bare RuAl(110), surface Ru atom (bonded to 6 Al and 4 Ru, and to W and Cl of the adsorbate; 0.2 Å above the adsorbate-free surface's top heavy atom; one of 2 alike) beside reacted WCl6 (split into Cl4W (on Al and Ru) and 2 × Cl (on Al and Ru)), coverage 1.00 per nm²; RPBE ΔSCF on r2SCAN+rVV10 geometries (remark: its lab check passed, but had no case like this; its calibration, in a metal, may not carry over; other products may be lower); Ru 3d5/2 core-level binding energy (CLBE, Fermi-level reference, aligned to one measured peak) 279.49 eV
Ru(0001) with a quarter monolayer of atomic oxygen adsorbed at hcp hollows in a (2×2) arrangement, surface Ru atom (bonded to O and 9 Ru, and to Cl of the adsorbate; 1.1 Å below the adsorbate-free surface's top heavy atom; one of 5 alike) beside reacted Cl2 (split into 2 × Cl (on Ru)), coverage 0.99 per nm²; PBEsol ΔSCF on r2SCAN+rVV10 geometries (remark: other products may be lower); Ru 3d5/2 core-level binding energy (CLBE, Fermi-level reference, aligned to one measured peak) 280.22 eV; XPS chemical shift of Ru 3d5/2 from the substrate component 0.22 eV